Compound; Symmetry; Theory; Result
IrTl₂NaF₆; Fm3̄m; r2SCAN; "mass per unit volume 7.93 g/cm3; energy above the convex hull of competing phases -16 meV per atom; cohesion energy 3.84 eV per atom"
InZn₂Ir; Cmcm; r2SCAN; "mass per unit volume 10.32 g/cm3; energy above the convex hull of competing phases 75 meV per atom; cohesion energy 3.31 eV per atom; electronic DOS g(E_F) 0.33 per eV per atom"